Computed values

AlGaPAs (I212121)
functional: hybrid DFT (HSE06)
computed energy gap: 2.0 eV